Simulation summary

Q: What does RPBE molecular dynamics give for one impact of a neutral 15 eV Ar atom on chlorinated monoclinic HfO2(-111) bearing 2.3 terminal Cl/nm² and 6.9 μ-Cl/nm² (incident along the normal, aimed at a point 0.1 Å from the highest Hf atom, on a line that passes 0.10 Å from Hf at the top and 1.27 Å from O 1.5 Å below the top, slab at 0 K) (remark: not checked against measurements; one trajectory, not a mean)?
A: The reflected Ar kinetic energy is 5.30 eV and the ratio of outgoing to incoming kinetic energy for scattered argon is 35.3 %.